First-principles data

- tetragonal Li4FeSb2 [P4122, tetragonal]: r2SCAN meta-GGA mass density 4.09 g/cm^3, ΔE vs. competing phases 70 meV atom⁻¹, cohesive energy 2.80 eV/atom
- triclinic FeTiO3 (iron titanium trioxide) [P-1, triclinic]: r2SCAN+U mass density 4.74 g/cm^3, ΔE vs. competing phases -15 meV atom⁻¹ [lab value: FeTiO3 (ilmenite, R-3): density = 4.7 g/cm³ (specific gravity)]
- tetragonal ScCoAl5 [P4/mmm, tetragonal]: GGA-PBEsol mass density 3.58 g/cm^3, Fermi-level density of states 0.33 per eV per atom
- rhombohedral CsSiBr3 [R3m, rhombohedral]: r2SCAN meta-GGA mass density 3.65 g/cm^3, ΔE vs. competing phases 139 meV atom⁻¹, cohesive energy 3.00 eV/atom
- tetragonal BaMg2Cd2 [P4/nmm, tetragonal]: r2SCAN meta-GGA mass density 4.61 g/cm^3, ΔE vs. competing phases 56 meV atom⁻¹, cohesive energy 1.71 eV/atom, Fermi-level density of states 0.74 per eV per atom
- rhombohedral Li2CuAl [R-3m, rhombohedral]: r2SCAN+rVV10 mass density 3.17 g/cm^3, cohesive energy 2.92 eV/atom, Fermi-level density of states 0.30 per eV per atom
- hexagonal BaGaSi [P-6m2, hexagonal]: rev-vdW-DF2 mass density 4.91 g/cm^3, Fermi-level density of states 0.46 per eV per atom
- tetragonal Ti2O3 (dititanium trioxide) [P-4m2, tetragonal]: r2SCAN+rVV10 mass density 5.24 g/cm^3, ΔE vs. competing phases 35 meV atom⁻¹, cohesive energy 6.88 eV/atom, Fermi-level density of states 0.14 per eV per atom [lab value: Ti2O3 (R-3c): density = 4.56 g/cm³, cohesive energy = 6.641 eV per atom (heats of formation)]
- chalcopyrite silver gallium ditelluride: r2SCAN+rVV10 mass density 5.96 g/cm^3, ΔE vs. competing phases -25 meV atom⁻¹, cohesive energy 3.10 eV/atom [lab value: density = 6.05 g/cm³ (chalcopyrite, X-ray), cohesive energy = 2.81 eV per atom (heat of atomization)]
- LiNiCuSi [F-43m]: r2SCAN meta-GGA mass density 5.99 g/cm^3, ΔE vs. competing phases 25 meV atom⁻¹, cohesive energy 4.03 eV/atom, Fermi-level density of states 0.36 per eV per atom
- rhombohedral Ba3UO6 [R-3, rhombohedral]: r2SCAN meta-GGA mass density 6.13 g/cm^3, ΔE vs. competing phases 15 meV atom⁻¹, cohesive energy 6.14 eV/atom
- NaSr2ReO6 [I4/m]: r2SCAN meta-GGA mass density 6.02 g/cm^3, ΔE vs. competing phases 16 meV atom⁻¹, cohesive energy 5.44 eV/atom
- tetragonal BaHoFe2O5 [P4/mmm, tetragonal]: r2SCAN meta-GGA mass density 7.24 g/cm^3
- hexagonal CaPt2B [P6222, hexagonal]: r2SCAN meta-GGA mass density 11.26 g/cm^3, ΔE vs. competing phases -9 meV atom⁻¹, cohesive energy 5.78 eV/atom, Fermi-level density of states 0.41 per eV per atom
- orthorhombic Na2MgF4 [Pbam, orthorhombic]: r2SCAN meta-GGA mass density 2.97 g/cm^3, ΔE vs. competing phases 12 meV atom⁻¹, cohesive energy 4.39 eV/atom
- tetragonal TaSiAs [P4/nmm, tetragonal]: r2SCAN meta-GGA mass density 9.77 g/cm^3, ΔE vs. competing phases -48 meV atom⁻¹, cohesive energy 5.71 eV/atom, Fermi-level density of states 0.24 per eV per atom
- hexagonal BaIr2 [P6/mmm, hexagonal]: r2SCAN+rVV10 mass density 11.32 g/cm^3, ΔE vs. competing phases 201 meV atom⁻¹, cohesive energy 5.90 eV/atom, Fermi-level density of states 1.00 per eV per atom
- rhombohedral BaAu4Sb2 [R-3m, rhombohedral]: r2SCAN meta-GGA mass density 11.21 g/cm^3, ΔE vs. competing phases 86 meV atom⁻¹, cohesive energy 3.37 eV/atom, Fermi-level density of states 0.22 per eV per atom
- hexagonal ScBe5 [P6/mmm, hexagonal]: r2SCAN meta-GGA mass density 2.39 g/cm^3, ΔE vs. competing phases -36 meV atom⁻¹, cohesive energy 4.05 eV/atom, Fermi-level density of states 0.24 per eV per atom [lab value: density = 2.381 g/cm³ (X-ray density)]
- rhombohedral KSnSb [R3m, rhombohedral]: r2SCAN+rVV10 mass density 4.29 g/cm^3, ΔE vs. competing phases -47 meV atom⁻¹, cohesive energy 2.83 eV/atom
- orthorhombic LaPd5 [Cmmm, orthorhombic]: r2SCAN meta-GGA mass density 10.71 g/cm^3, ΔE vs. competing phases 61 meV atom⁻¹, cohesive energy 4.61 eV/atom, Fermi-level density of states 0.38 per eV per atom
- orthorhombic AlAsSe3 [Cmc21, orthorhombic]: r2SCAN+rVV10 mass density 4.57 g/cm^3, ΔE vs. competing phases 50 meV atom⁻¹, cohesive energy 3.50 eV/atom
- orthorhombic Cs3Tl5 [Cmcm, orthorhombic]: r2SCAN+rVV10 mass density 6.56 g/cm^3, ΔE vs. competing phases 121 meV atom⁻¹, cohesive energy 1.84 eV/atom, Fermi-level density of states 0.59 per eV per atom
- orthorhombic ZrBrCl2 [Amm2, orthorhombic]: rev-vdW-DF2 mass density 3.58 g/cm^3, Fermi-level density of states 0.196 per eV per atom